Calculated properties

Calculations on an orthorhombic Ni₂Si(100)/hexagonal Ti₂AlN(0001) junction with r2SCAN+rVV10 yield a work of separation of 4.84 J/m², a shortest distance across of 2.28 Å and a contact potential of -0.311 eV.
With r2SCAN+rVV10, we obtain for Pm-3m NbO(110) on I4/mmm Bi2O2Se(103) (remark: this method failed a lab check: work of separation) a work of separation of 1.84 J/m².
With r2SCAN+rVV10, we obtain for an orthorhombic Ni₂Si(100)/tetragonal TaO₂(110) junction, coincidence cell 3 a work of separation of 1.93 J/m², a shortest distance across of 1.86 Å and a contact potential of 0.900 eV.
Calculations on a rhombohedral MgTiO₃(101̄4)/cubic Rb₂TeCl₆(110) junction with r2SCAN+rVV10 yield a work of separation of 0.369 J/m², a shortest distance across of 2.62 Å and an interface dipole of 0.681 eV.
With r2SCAN+rVV10, we obtain for a tetragonal InGaSb₂(100) [zincblende (110)]/orthorhombic GeS(001) junction a work of separation of 0.345 J/m², a shortest distance across of 2.61 Å and an interface dipole of -0.0432 eV.
With r2SCAN+rVV10, we obtain for Fm-3m LiBr(100) on Fm-3m MgS(100) a work of separation of 0.281 J/m², a shortest distance across of 2.42 Å and an interface dipole of 0.129 eV.
With r2SCAN+rVV10, we obtain for a hexagonal Pt₂Si₃(0001)/cubic Cu₂O(111) junction (remark: this method failed a lab check: work of separation) a work of separation of 2.23 J/m².
With r2SCAN+rVV10, we obtain for a tetragonal Nb₃B₂(111)/tetragonal Ta₃B₂(111) junction, coincidence cell 2 a work of separation of 7.38 J/m², a shortest distance across of 1.87 Å and a contact potential of 0.528 eV.
Calculations on a monoclinic NdNbO₄(221̄)/orthorhombic Cu₂CdSiSe₄(010) junction with r2SCAN+rVV10 yield a work of separation of 0.665 J/m², a shortest distance across of 2.02 Å and an interface dipole of -0.0247 eV.
With r2SCAN+rVV10, we obtain for a tetragonal Y₂BiO₂(001)/orthorhombic NiSi(001) junction a work of separation of 2.65 J/m², a shortest distance across of 2.84 Å and a contact potential of -0.403 eV.
Calculations on C2/c Nb2O5(100) on F-43m AlP(110) with r2SCAN+rVV10 yield a work of separation of 0.874 J/m², a shortest distance across of 1.71 Å and an interface dipole of 0.136 eV.
With r2SCAN+rVV10, we obtain for Fm-3m PbTe(110) on Pm-3m KMgH3(110) a work of separation of 0.556 J/m², a shortest distance across of 2.24 Å and an interface dipole of 0.694 eV.